Computed values

* Ca1 Mn1 O4 Sn1 in Pnma, #62: r2SCAN+U energy of formation -2.30 eV/atom